Computed values

the gas-phase dissociative electron attachment e⁻ + GaMe2(hmds) → GaMe(hmds) + CH3⁻, hmds: bis(trimethylsilyl)amido
functional: ωB97M-V//ωB97X-D3(BJ)
remark: not checked against measurements
thermodynamic threshold (T = 0 K): 3.18 eV

gas-phase dissociative ionization e⁻ + MgCp(OSiMe3) → Mg(OSiMe3) + Cp⁺ + 2 e⁻
functional: B2GP-PLYP-D3(BJ)//ωB97X-D3(BJ)
remark: not checked against measurements
thermodynamic threshold (T = 0 K): 11.74 eV

gas-phase dissociative ionization e⁻ + MoCl2(PMe3) → MoCl2 + PMe3⁺ + 2 e⁻
functional: CCSD(T)//ωB97X-D3(BJ)
remark: not checked against measurements
thermodynamic threshold (T = 0 K): 9.65 eV

the gas-phase dissociative electron attachment e⁻ + SrCp2 → SrCp + Cp⁻
functional: CCSD(T)//ωB97X-D3(BJ)
remark: not checked against measurements
thermodynamic threshold (T = 0 K): 2.05 eV